Within HSE06 on r2SCAN geometries, an O atom (bonded to 2 In, 1 Ga and 1 Zn; 2.79 Å from the defect) at an O vacancy (charge 0; the missing O was bonded to 1 In and 2 Zn; nearest metals Zn at 1.9 Å, In at 1.9 Å, Zn at 2.3 Å, Ga at 2.8 Å and Ga at 3.0 Å) in a-InGaZnO4 (remark: such values missed their lab check; a learned potential made the glass) is found to have a quadrupole coupling C_Q of ¹⁷O of -1.80 MHz.
Within RPBE, CF adsorbed on bare TiN(100) (coverage 0.86 per nm², intact) (remark: at best metastable, as a reacted form is lower in r2SCAN+rVV10) is found to have a shortest bond from adsorbate C to surface Ti of 2.21 Å.